formula, symmetry, case, functional, remark, binding energy (positive if they attract) [eV]
copper, "Fm3̄m, #225", "substitutional Si-F pair (both on Cu sites), 108-site supercell, 3.08 Å apart, on lattice sites 2.53 Å apart, sharing no host neighbours", PBEsol on rescaled r2SCAN geometries, the same calculation in r2SCAN missed its lab check on indium's pairs in Cu and Ag, 0.104